Simulation summary

Crystal; Case; Functional; Remark; Interatomic potential at 0.9 Å [eV]; Interatomic potential at 1 Å [eV]; Interatomic potential at 1.1 Å [eV]; Interatomic potential at 1.2 Å [eV]; Interatomic potential at 1.3 Å [eV]; Interatomic potential at 1.4 Å [eV]
isolated neutral Al–Hf atom pair; lowest state found, referenced to the free atoms; scalar-relativistic PBE0; "not checked against measurements; lacks spin-orbit coupling, which matters here"; 173.8; 114.1; 75.06; 49.19; 32.24; 21.24